Computed values

Compound; Case; Theory; Remark; Energy of the crystal that it was cut from relative to the bulk monoclinic (P21/c) phase [meV per cation]
Pbcn ZrO2 (101) slab in vacuum (3 cation layers); indices in the a, b, c = 5.0, 5.6, 5.2 Å setting, adsorbate-free; one-shot HSE06 on r2SCAN+rVV10 orbitals and geometries; not checked against measurements; 108.6
free-standing (111) slab of polar orthorhombic (Pca21) HfO2 with 5 cation layers; polar c axis, OH⁻ groups added to the positive face and H⁺ ions to the negative face, 2 of each per 45 Å² surface cell; one-shot HSE06 on r2SCAN+rVV10 orbitals and geometries; not checked against measurements; 71.9
a free-standing (201) film of 3 cation layers cut from antipolar orthorhombic (Pbca) Hf0.5Zr0.5O2; indexed on a 10.0 × 5.2 × 5.1 Å cell, Hf and Zr in alternate planes, bare; r2SCAN on r2SCAN+rVV10 geometries; not checked against measurements; 40.9